{"formula": "monoclinic HfO2", "sg": "P21/c", "case": "(010) surface, 5.2 Å film", "xc": "HSE06@PBE", "ionization potential [eV]": 5.07}
{"formula": "zinc silicon nitride (ZnSiN2)", "sg": "R-3m", "case": "Li_Zn center, 1 out of 7", "xc": "r2SCAN", "a [Å]": 2.817, "cell parameter along the c axis [Å]": 14.79, "mean dopant-site bond length (CN = 6) [Å]": 2.204, "relative change in volume per atom [%]": -1.073}
{"formula": "beta-germanium nitride", "sg": "P63/m", "xc": "PET-OMAD-S+D3(BJ) (machine-learned potential)", "formation enthalpy [eV atom⁻¹]": -0.27, "experiment": "Ge3N4 (phase not stated): formation enthalpy = -68.2 kJ/mol (298 K)"}
{"formula": "R8 germanium", "case": "P_Ge center (site 2 of 2), 1 out of 32", "xc": "vdW-DF-C09", "remark": "doubtful: it includes the strain energy of another functional's geometry", "substitution energy [eV]": 0.23}